Crystal; Space group; Functional; Result
Ba3SrCa3; P6/mmm; r²SCAN; formation energy 0.0 eV/atom
YCoB2; Pnma; r²SCAN; "electron density of states mass 3.8 m_e; effective density of conduction states at 300 K 1.9e+20 per cm³; distance to the next conduction band of its spin 0.21 eV; hole mass 1.2 m_e; hole density of states mass 2.0 m_e; effective density of valence states at 300 K 7.2e+19 per cm³"